PET-MAD-S 1.6 (machine-learned potential) gives La2SnN2S2 [P-6m2] a lowest q = 0 optical phonon frequency ν$_{opt}$ (minus sign if imaginary) of 23.52 1/cm.
SevenNet-0 (machine-learned potential) gives LiNbO3-type MgTiO$_{3}$ a lowest q = 0 optical phonon frequency ν$_{opt}$ (minus sign if imaginary) of 217.6 1/cm.
PET-OMAD-S (machine-learned potential) gives monoclinic Ga$_{4}$P$_{2}$AsSb [No. 8] a lowest q = 0 optical phonon frequency ν$_{opt}$ (minus sign if imaginary) of 52.99 1/cm.
r²SCAN+D3(BJ) predicts that trigonal Mg$_{3}$P$_{2}$ [No. 164] has a lowest q = 0 optical phonon frequency ν$_{opt}$ (minus sign if imaginary) of 164.2 1/cm.
r²SCAN predicts that B2 TiRu (-0.8% biaxial strain in the (110) plane) has a lowest q = 0 optical phonon frequency ν$_{opt}$ (minus sign if imaginary) of 228.5 1/cm.
GFN1-xTB (tight binding) gives 3R-MoS2 [R3m] (+1.2% uniaxial strain along [11-20]) (remark: doubtful: it relaxed to a cell whose proportions differ from the given one's by over 8%) a lowest q = 0 optical phonon frequency ν$_{opt}$ (minus sign if imaginary) of 235.9 1/cm.
PET-MAD-S 1.6 (machine-learned potential) predicts that trigonal B$_{3}$NPAs [No. 156] has a lowest q = 0 optical phonon frequency ν$_{opt}$ (minus sign if imaginary) of 162.0 1/cm.
PET-OMAD-S (machine-learned potential) gives alpha-NaS [No. 189] a lowest q = 0 optical phonon frequency ν$_{opt}$ (minus sign if imaginary) of 56.83 1/cm.